First-principles data

A Cr substitutional in c-Si (uncharged, 2 unpaired e⁻) was studied in r2SCAN, where its Cr–Si distance to the 4 nearest Si neighbors equals 2.41 Å and its Cr–Si bond-stretching force constant (4 nearest Si neighbours) equals 7.2 eV/Å². Within HSE06, a Cr-on-Ge substitution in zinc-blende Ge₀.₅Si₀.₅ (space group F-43m, no. 216) (ordered configuration, charge state 0, spin S = 2/2) (remark: from a small supercell, whose images affect the defect strongly) is found to have a Cr–Si distance to the 4 nearest Si neighbors of 2.44 Å and a Cr–Si bond-stretching force constant (4 nearest Si neighbours) of 6.6 eV/Å².